[DFT (r2SCAN)] Ruddlesden-Popper SrLa2Al2O7: bulk modulus B0 = 177 GPa; vs experiment: bulk modulus = 137 GPa
[DFT (r2SCAN)] HfTa3N6 in P21/m, #11: bulk modulus B0 = 300 GPa
[DFT (r2SCAN)] Nb3In in P4/mmm, #123: bulk modulus B0 = 150 GPa
[r2SCAN+rVV10] ScInTeO6 in P321, #150: bulk modulus B0 = 172 GPa
[r2SCAN+rVV10] ordered In0.25Ga0.25Al0.5N in Pmn21, #31: bulk modulus B0 = 191 GPa
[DFT (r2SCAN)] Hf2BSb in P63/mmc, #194: bulk modulus B0 = 132 GPa
[DFT (r2SCAN)] Er4Ir7Ga6 in Im-3m, #229: bulk modulus B0 = 165 GPa
[DFT (r2SCAN)] TaPtBe in Pnma, #62: bulk modulus B0 = 239 GPa
[DFT (r2SCAN)] CaGaGeN3 in Cc, #9: bulk modulus B0 = 159 GPa
[r2SCAN+rVV10] Sc6GaBi in P4/mmm, #123: bulk modulus B0 = 67 GPa
[r2SCAN+rVV10] ordered Mg0.5Hg0.5Te in I-42d, #122: bulk modulus B0 = 41 GPa
[DFT (r2SCAN)] Ta8CoSi3 in P4/nnc, #126: bulk modulus B0 = 227 GPa